r2SCAN gives HgNSc₃ in #221 an enthalpy of formation of -1.2 eV/atom. r2SCAN predicts that B2 CdSc in #221 has an enthalpy of formation of -0.3 eV/atom. r2SCAN gives CuHg₂InS₄ in #31 an enthalpy of formation of -0.4 eV/atom. r2SCAN gives BiLuO₄ in #13 an enthalpy of formation of -2.2 eV/atom. r²SCAN+rVV10 predicts that AlLa₂Sb₄ in #115 has an enthalpy of formation of -0.9 eV/atom. r²SCAN+rVV10 predicts that Au₃Bi₅Na₂ in #36 has an enthalpy of formation of -0.1 eV/atom. r²SCAN+rVV10 predicts that Ti3Re2Ag in P4/mmm has an enthalpy of formation of -0.3 eV/atom. r2SCAN gives Ba₃O₄Zn in #167 an enthalpy of formation of -2.5 eV/atom. r2SCAN gives CuIn₃Nd₂ in #156 an enthalpy of formation of -0.6 eV/atom. r2SCAN gives O₂TeY₂ in #139 an enthalpy of formation of -3.3 eV/atom. r2SCAN gives CoCuSc₂Sn₂ in #26 an enthalpy of formation of -0.5 eV/atom. r²SCAN+rVV10 predicts that In₂KSb₂ in #12 has an enthalpy of formation of -0.3 eV/atom. r²SCAN+rVV10 gives CuHo₂Rh in #11 an enthalpy of formation of -0.6 eV/atom. r²SCAN+rVV10 predicts that Cs₂Se₅Sn₂ in #15 has an enthalpy of formation of -0.9 eV/atom. r2SCAN gives Co₂Mg₃O₇ in #13 an enthalpy of formation of -1.9 eV/atom. r2SCAN predicts that Ag₂MgS₂Se₂Si in #5 has an enthalpy of formation of -0.7 eV/atom.